trigonal La2Cu [No. 164] / DFT-PBEsol / stiffness matrix element C33: 64.51 GPa / stiffness matrix element C44: 19.73 GPa / intraband plasma energy for polarisation parallel to the c axis: 4.657 eV / ρ0λ along c: 11.28 10⁻¹⁶ Ω m² / Poisson's ratio (Voigt–Reuss–Hill average): 0.327 / longitudinal acoustic velocity (polycrystalline average): 2.684 km/s
Nb3C2 [R-3c] / DFT-PBEsol / stiffness matrix element C33: 448.3 GPa / stiffness matrix element C44: 147.0 GPa / Poisson's ratio (Voigt–Reuss–Hill average): 0.283 / longitudinal acoustic velocity (polycrystalline average): 7.609 km/s / vt (polycrystal): 4.183 km/s / Debye temperature ΘD from the average sound velocity: 594.3 K
Ti2TaWN2 [P4mm] / DFT-PBEsol / stiffness matrix element C33: 285.6 GPa / stiffness matrix element C44: 99.10 GPa / orientationally averaged unscreened plasma frequency: 4.774 eV / basal-plane Drude plasma energy ħω_p: 5.673 eV / intraband plasma energy for polarisation parallel to the c axis: 2.007 eV / directionally averaged resistivity–mean free path product: 8.547 10⁻¹⁶ Ω m²
tetragonal LuZr4 [No. 87] / hybrid DFT (HSE06) / stiffness matrix element C33: 109.0 GPa / stiffness matrix element C44: 49.68 GPa / Poisson's ratio (Voigt–Reuss–Hill average): 0.312 / longitudinal acoustic velocity (polycrystalline average): 4.034 km/s / vt (polycrystal): 2.108 km/s / Debye temperature ΘD from the average sound velocity: 241.9 K